{"formula": "trigonal SrFeO6I", "sg": "P312, #149", "xc": "r2SCAN", "remark": "not the ground state", "largest local spin magnetic moment μ_spin [μB]": 4.056}
{"formula": "tetragonal CeCo2Ge2", "sg": "I4/mmm, #139", "case": "(100) facet, 8.0 Å thin film", "xc": "PBEsol", "largest local spin magnetic moment μ_spin [μB]": 0.524}